- AuPd2In in P4/mmm: LDA density of states within about 0.2 eV of the Fermi energy 0.171 states/eV per atom, ⟨v_F⟩ 6.641 10⁵ m/s
- AuIn₂ in P4/nmm: mBEEF density of states within about 0.2 eV of the Fermi energy 0.355 states/eV per atom
- ZrNiAgAl in P6̄m2: OFR2 density of states within about 0.2 eV of the Fermi energy 0.546 states/eV per atom
- CaPdRhP₂ in I4̄m2, constrained to the CaPdNiP₂ lattice: WC density of states within about 0.2 eV of the Fermi energy 0.483 states/eV per atom
- CaAgGaAl₂ in I4mm: SCAN+rVV10 density of states within about 0.2 eV of the Fermi energy 0.317 states/eV per atom
- ZnRhCuSi in F4̄3m: HSE06 density of states within about 0.2 eV of the Fermi energy 0.311 states/eV per atom, ⟨v_F⟩ 9.809 10⁵ m/s
- In₃SbP₂As₂ in Amm2: LDA density of states within about 0.2 eV of the Fermi energy 0.274 states/eV per atom
- Heusler MgNi₂In: HSE06 density of states within about 0.2 eV of the Fermi energy 0.406 states/eV per atom, ⟨v_F⟩ 8.450 10⁵ m/s
- GaGeSb in R3̄m: LDA density of states within about 0.2 eV of the Fermi energy 0.124 states/eV per atom
- ScO₂ in P1̄, +3% strain along the [001] axis, no transverse cell relaxation: WC density of states within about 0.2 eV of the Fermi energy 0.323 states/eV per atom
- TaO in R3̄m: r²SCAN density of states within about 0.2 eV of the Fermi energy 0.404 states/eV per atom, ⟨v_F⟩ 8.165 10⁵ m/s
- NiPtCuAl in Pmmm: r²SCAN density of states within about 0.2 eV of the Fermi energy 0.271 states/eV per atom